Computed values

optB88-vdW run on Sc₂InN₃ [C2/c] (remark: doubtful: it includes the strain energy of another functional's geometry) finished: energy per atom referenced to the Immm atomic arrangement = -0.086 meV/atom
HSE06 run on Cd₂HgF₆ [C2/m] (remark: doubtful: it includes the strain energy of another functional's geometry) finished: energy per atom referenced to the Immm atomic arrangement = 0.013 meV/atom
PBEsol run on Y2InN3 [C2/c] finished: energy per atom referenced to the Immm atomic arrangement = 2.485 meV/atom